Computed values

Formula  Symmetry  Theory  Result
HfH6B  Pban  r²SCAN+D4  mass density 5.95 g/cm³; signed distance to the hull of all other phases (positive above) 105 meV per atom; DOS(E_F) 0.15 per eV per atom
WTaC2  R3m  r²SCAN  net spin moment 0.0 μB per atom
FeCo4CuS6  C222  r²SCAN  volume per atom 18 A^3/atom
Sn2SrSe4  Cmc21  GGA-PBE  E_f -0.8 eV per atom
Al2BaGe2  I4/mmm  the RPA on formation and cohesion (on PBEsol's orbitals)  energy of formation from the elements within the RPA -0.47 eV per atom; cohesive energy E_coh from ACFDT-RPA 3.57 eV per atom
Co3CeSi2  P6/mmm  GGA-PBE  net spin moment 0.0 μB per atom
elpasolite BiNaCs2F6  Fm-3m  r²SCAN  E_f -2.9 eV per atom
AgVF7  Imma  r²SCAN+U  volume per atom 16 A^3/atom
BeUN2  Cmcm  r²SCAN  mass density 10.80 g/cm³; signed distance to the hull of all other phases (positive above) 58 meV per atom; cohesive energy of the solid 6.11 eV per atom; DOS(E_F) 0.09 per eV per atom
ZnBaSbF  P4/nmm  r²SCAN  mass density 5.89 g/cm³; signed distance to the hull of all other phases (positive above) -22 meV per atom; cohesive energy of the solid 3.74 eV per atom
P4S13  P1  PBE+D3  E_f 0.0 eV per atom
CoTiTe2  Cmce  r²SCAN+rVV10  mass density 6.65 g/cm³; signed distance to the hull of all other phases (positive above) 72 meV per atom; cohesive energy of the solid 4.28 eV per atom; DOS(E_F) 0.22 per eV per atom